crystal	symmetry	system	method	remark	result
C_S–V_S complex with the vacancy across the layer in free-standing monolayer 2H-MoS2	-	-	r2SCAN+rVV10	such values missed their lab check	(+/0) defect level above the top of the valence band -0.24 eV; (+/0) defect level below the bottom of the conduction band 2.00 eV; ε(+1/0) vs. vacuum -6.40 eV; (0/−) defect level above the top of the valence band 1.55 eV; (0/−) defect level below the bottom of the conduction band 0.22 eV; ε(0/-1) vs. vacuum -4.61 eV
molybdenum (Mo)	Im-3m	substitutional Au on the Mo site at the 1/2⟨111⟩ screw dislocation, dislocation with b = 1/2⟨111⟩ lying along ⟨111⟩, defect–image distance 8.1 Å along the line	PBEsol	-	Au nearest-neighbour distance in bulk 2.77 Å; Lowdin charge of Au, bulk 0.58 e
H interstitial in 1:3:2 (In:Ga:Zn) amorphous In-Ga-Zn oxide	-	averaged over sites	r2SCAN	a learned potential made the glass; not checked against measurements; the RPA puts such levels lower in energy	thermodynamic transition level (+1/-1) below EC (only the hydride considered at q = -1) -0.79 eV
pristine iridium (111) substrate	-	C atom (bonded to 3 H and C; one of 2 alike) of intact adsorbed acetone, θ = 0.98 nm⁻²	r2SCAN on r2SCAN+rVV10 geometries	-	ground-state q_Bader(C) -0.07 e; final-state Bader charge of C, including the core-hole charge -1.14 e; Bader electrons gained by the adsorbate upon core-hole creation (overestimates the charge transfer) 0.49; highest minus lowest initial-state C 1s core-level shift (CLS) among like atoms 0.19 eV
a Ge dangling bond (backed by two Ge and one O) near the interface of Al2O3 on Ge(001)	-	0.9 Å into the Ge from interface 1, the upper (001) face of Ge against Al2O3, total charge 0, reaction: Ge• + H2 → Ge-H + H	HSE06	one path at one site in one model; the released atom ends up bonded, not free; not checked against measurements	relative energy of the initial state (zero: separated neutral dangling bond and H2 gas molecule) 0.13 eV; energy of the transition state with respect to the neutral dangling bond plus free H2 0.82 eV; reaction energy ΔEr with non-interacting reactants and non-interacting products 1.43 eV
TiAl	P4/mmm	B migration by the interstitial mechanism, in the fastest direction, along [001], under 1 bar each of B2H6 and H2, as if the solution stayed dilute and no compound formed	PBEsol + harmonic transition-state theory on rescaled r2SCAN geometries and vibrations	not checked against measurements; run without spin, though r2SCAN would give the crystal moments; beyond the dilute limit, so only a formal value	common logarithm of the permeability coefficient in atoms per metre per second at 100 °C 0.4; common logarithm of the permeability coefficient in atoms per metre per second at 400 °C 12.8; common logarithm of the permeability coefficient in atoms per metre per second at 800 °C 18.7
SrNi2P2	I4/mmm	r2SCAN-optimized geometry	HSE06	-	average Fermi velocity 6.69 ×10⁵ m/s
rutile titanium dioxide	-	H_i, charge 0, spin 1/2, about C1 symmetry, nucleus: Ti with 6 O at 1.90 to 2.01 Å, 3.56 Å from the atom with the most spin	DD-PBE0 on HSE06 geometries	hardly checked against measurements for such a metal; much of the isotropic part may be the PAW potential's error; the orbital term is left out, and may be large	isotropic HFCC of titanium-47 -3.21 MHz
beta-silicon nitride	P63/m	O_N-Si_N, charge -2, C1 symmetry, atom: the defect's O, with 2 Si as neighbours	r2SCAN	-	maximum eigenvalue of the atom's 3×3 on-site Hessian block (all other atoms frozen) 53.2 eV/Å²; middle eigenvalue of the on-site force-constant matrix with all other atoms held fixed 16.5 eV/Å²; smallest eigenvalue of the on-site force-constant matrix with all other atoms held fixed 9.45 eV/Å²
silicon (Si)	Fd-3m	ordered alloy with tellurium at a site fraction x = 1/16 on the silicon sublattice, charge-neutral Si15Te cell with F-43m symmetry, sheared on the (111) plane in the [11-2] direction, remaining stresses relaxed to zero	PBEsol	not checked against measurements; another distortion may set in much earlier; the structure may change to another form before the highest stress; the functionals may not fail in the same way; earlier instabilities weren't tested; the crystal gives way abruptly	theoretical shear strength at the first true-stress peak 2.75 GPa; shear strain (engineering) at peak stress 12.2 %
an interstitial O2 molecule in amorphous In-Ga-Zn oxide (In:Ga:Zn = 4:1:1)	-	at a site beside a void where it rests at charge 0 as a triplet O2 molecule, with O bonded to no metal, and O bonded to no metal	HISS	a learned potential made the glass; not checked against measurements, and a related check on crystals missed; one site in one model	U_eff 0.24 eV
β-Ga2O3(-201) slab in vacuum (6 cation layers, bulk space group C2/m)	-	2×1 slab supercell, top and bottom each binding 6 H2O per 45 Å² cell, (hkl) in the 12.2 × 3.0 × 5.8 Å setting	PBEsol on r2SCAN+rVV10 geometries	the same calculation in r2SCAN+rVV10 missed its lab check	surface energy γ (mean of both faces, relative to the crystal and free H2O at 0 K) -1.3 J m⁻²; total-energy change on adsorption per H2O added to the pristine slab (negative if stabilizing) -1.018 eV
reaction TiCpCl3* → TiCl3* + (Cp)* on Al-terminated Al3Ti(110)	-	-	harmonic transition-state theory on r2SCAN+rVV10//rev-vdW-DF2	the same calculation in rev-vdW-DF2 missed its lab check on barriers; may include the slab's own magnetism; only an estimate, as no saddle converged	decadic logarithm of the forward rate coefficient in s⁻¹ at 200 °C 4.3; decadic logarithm of the forward rate coefficient in s⁻¹ at 300 °C 5.6; decadic logarithm of the forward rate coefficient in s⁻¹ at 400 °C 6.6; log10 kb (s⁻¹ per site, unit coverages) at 300 °C 3.2; log10 of the probability of reaction per surface impingement from the gas at 300 °C -1.8
the second transition state in the aqueous oxidation of the Si-H bond of Si-H on the dimer of a nine-atom cage cut from Si(100) and capped with H (a cluster model of silicon) by HO2⁻	-	3 further explicit waters, etchant at 1 mol/L, multistep oxidation; at this point: H-O forms, Si-H breaks, O-O breaks and H transfer	ωB97M-V/SMD//B3LYP-D4	probably too high, as this functional overestimates saddles with a long O-O bond	Si–H(leaving group) Wiberg bond index 0.58; IAO partial charge of the central Si 0.43 e; q_IAO(leaving H) -0.07 e
MoO(OH)Br2(a) → MoOBr2(a) + OH(a) at the Si-terminated MoSi2(112) surface, tetragonal polymorph	-	-	harmonic transition-state theory on optB88-vdW//rev-vdW-DF2	the same calculation in rev-vdW-DF2 missed its lab check on barriers; the surface itself rearranges	decadic logarithm of the forward rate coefficient in s⁻¹ at 200 °C 11.6; decadic logarithm of the forward rate coefficient in s⁻¹ at 300 °C 11.8; decadic logarithm of the forward rate coefficient in s⁻¹ at 400 °C 12.0; log10 kb (s⁻¹ per site, unit coverages) at 300 °C 5.3
gaseous IrI(CO)3⁺	-	doublet, cation of: tricarbonyliodoiridium	ωB97X-D3(BJ)	-	minimum stockholder (Hirshfeld) spin population summed over C and O of one carbonyl ligand 0.00; maximum Hirshfeld spin population on a single CO ligand 0.04
aqueous [Al(C2H5NO2)(OH)(H2O)4]²⁺	-	octahedral, singlet, ligand bound by 1 carboxyl O, protonated at amine N; ligand, in any protonation state: glycinate	ωB97M-V/SMD//B3LYP-D4 with 12 explicit outer waters	-	total charge on the outer waters from IAO population analysis 0.49 e
In-Ga-Zn oxide (amorphous, 4:2:3 metal atomic ratio)	-	O atom (neighbours In at 2.11 Å (which has 5 O), In at 2.14 Å (6 O), In at 2.18 Å (5 O); 2.56 Å from the defect) at an O vacancy (charge +2; the missing O was bonded to 1 In, 2 Ga and 1 Zn; nearest metals In at 2.2 Å, Ga at 2.2 Å, Ga at 2.4 Å, Zn at 3.1 Å and Ga at 3.2 Å), 1 eV broadening applied, energy calibrant: measured ZnO peak	LAK with a full core hole on r2SCAN geometries	not checked against measurements; a learned potential made the glass; the structure isn't a minimum in HSE06	σ_peak (O K-edge absorption, 1st of 2 peaks) 1.20 Mb; O K-edge XAS peak cross-section (peak 2 of 2) 0.75 Mb
pristine copper (111) substrate	-	surface Cu atom (bonded to 9 Cu, and to Ru of the adsorbate; level with the adsorbate-free surface's top heavy atom) beside the adsorbed product of the step RuO4 → RuO3* + O*, θ = 1.14 nm⁻²	r2SCAN ΔSCF on r2SCAN+rVV10 geometries	its lab check passed, but had no case like this; the product may have lower forms	Cu 2p3/2 BE (vs. EF, one-point calibration to experiment) 932.69 eV; ΔBE(Cu 2p3/2) vs. the substrate peak -0.11 eV; Cu 2p3/2 CLS in the initial-state approximation, relative to the substrate peak -0.10 eV; relaxation contribution to the Cu 2p3/2 chemical shift with respect to the substrate peak -0.01 eV
nitrogen segregated at the Mo(001)∥TiN(001) coincidence interface	-	lowest-energy site, one solute atom per 0.79 nm², 8:9 surface unit cell match, twist angle 45°, TiN strain -0.7% and -0.7%	r2SCAN	an idealized interface, with no sites tried inside the TiN	distance from the N solute to the nearest Mo atom 2.09 Å; distance from the N solute to the nearest Ti atom 2.09 Å; Bader charge on the N solute atom -1.54 e; atomic volume of the N solute (Voronoi) 9.8 Å^3
low-density amorphous InGaZnO4 (4.75 g/cm³)	-	Zn atom (bonded to 4 O at 1.92 to 2.14 Å), non-defective cell, melt-quench realization 5	LAK on r2SCAN geometries	such values missed their lab check; a learned potential made the glass	nuclear quadrupole coupling constant C_Q of ⁶⁷Zn 23.5 MHz
gas-phase reaction SeH(OMe) → SeH + OMe	-	-	PBE0-D3(BJ)	-	reactant Se-O distance to the leaving group 1.793 Å; overall Wiberg-Mayer bond order between the leaving ligand and the rest of the complex 0.89; relaxed force constant of the dissociating bond 348 N/m; Q_Bader(L), L = leaving ligand, reactant geometry -0.47 e; De to unrelaxed fragments 231 kJ mol⁻¹
alpha-quartz silica	-	Na_i, charge 0, spin 1/2, about C1 symmetry, nucleus: O with 2 Si at 1.60 to 1.76 Å and 1 Na at 2.42 Å, 1.76 Å from the atom with the most spin	PBEsol on HSE06 geometries	this charge is never the stable one	isotropic ¹⁷O hyperfine constant A_iso -123 MHz; ¹⁷O anisotropic HFCC A_aniso (A∥ = A_iso + 2A_aniso) -17.0 MHz; eQV_zz/h at the ¹⁷O nucleus -3.83 MHz; Voronoi spin population of the atom 0.128 electrons
post-reaction complex of the ligand exchange Al(CH3)2Cl + Si2H6 → AlH(CH3)Cl + CH3SiH2SiH3 in the gas phase	-	in the singlet electronic state	PBE0-D3(BJ)//ωB97X-D3(BJ)	not checked against measurements	H(298 K) − ΣH(free reactants, 298 K) -25.0 kJ mol⁻¹
GeH4 adsorbed on fluorinated monoclinic HfO2(-111), with 18.3 F per nm²	-	coverage 0.76 per nm², intact	r2SCAN+rVV10	the surface is metastable, as it has a lower form	Bader charge on the adsorbate (net, positive for electron loss) 0.08 e; vacuum level shift ΔE_vac due to adsorption -0.40 eV
product complex of the gas-phase silylation Cu(acac)2 + Si2H6 → Cu(SiH3)(acac) + SiH3OC(CH3)(CHC(CH3)(O))	-	doublet; acac: acetylacetonate	PBE0-D3(BJ)//ωB97X-D3(BJ)	not checked against measurements	H(298 K) − ΣH(free reactants, 298 K) 29.1 kJ mol⁻¹
polar orthorhombic (Pca21) HfO2 with In on 12.5% of the cation sites and Ta on 12.5% of the cation sites	-	cell relaxed to zero stress, single Hf24In4Ta4O64 SQS, all units switched together through Pbcm, oxygen penetrating the cation planes	r2SCAN	the same calculation in r2SCAN+rVV10 missed its lab check; real films switch at far lower fields	theoretical intrinsic coercivity from the steepest slope of the polarization-reversal path, forward 19.8 MV/cm; ideal coercive field from the steepest point of the switching energy profile, backward 17.9 MV/cm
threefold-coordinated N with a dangling bond (bonded to three Ga) near Si3N4/GaN interfaces on polar GaN faces	-	0.9 Å into the GaN from interface 2, the N face, (000-1), of GaN against Si3N4, total charge 0, reaction: N-H + H′2 → N-H′ + HH′	r2SCAN	one path at one site in one model; not checked against measurements	E(initial) w.r.t. isolated passivated site (q = 0) + gas-phase H2 0.13 eV; ΔETS relative to a lone neutral passivated DB and H2 gas 2.26 eV; E_final − [E(isolated neutral passivated site) + E(H2, gas)] 0.84 eV
neutral La atom interacting with a neutral Bi atom in vacuum	-	lowest-lying state found, measured from the free-atom dissociation limit	scalar-relativistic MP2	not checked against measurements; lacks spin-orbit coupling, which matters here	interatomic potential energy U(r) at r = 1.2 Å 178.6 eV; interatomic potential energy U(r) at r = 1.3 Å 123.3 eV; interatomic potential energy U(r) at r = 1.4 Å 86.16 eV; interatomic potential energy U(r) at r = 1.5 Å 60.42 eV; interatomic potential energy U(r) at r = 1.6 Å 42.20 eV; interatomic potential energy U(r) at r = 1.8 Å 19.87 eV
parallel-stacked bilayer MoSe2 in AbA BcB registry	-	bottom-up stacking notation, uppercase anions, clamped-ion calculation in an external out-of-plane field D/ε0 (up is positive)	HSE06 on r2SCAN+rVV10 geometries	not checked against measurements	out-of-plane electronic polarizability per unit area divided by ε_0 (slope of potential step vs. field) 11.05 Å
gas-phase reaction W(NMe2)6 + H2O → W(NMe2)5(OH) + HNMe2	-	-	r2SCAN-D4//PBE0-D3(BJ)	not checked against measurements	reaction enthalpy at 298 K -24.7 kJ mol⁻¹
aqueous protolytic equilibrium [Sn(NH3)2(H2O)2]²⁺ ⇄ [Sn(NH3)2(OH)(H2O)]⁺ + H⁺	-	-	ωB97M-V/SMD//B3LYP-D4 with 12 explicit outer waters	this method missed its lab check; the method's mean absolute error on like measurements is 1.6 log units	acidity constant pK_a at 25 °C 3.6; standard molar Gibbs energy of reaction at 25 °C 20.5 kJ mol⁻¹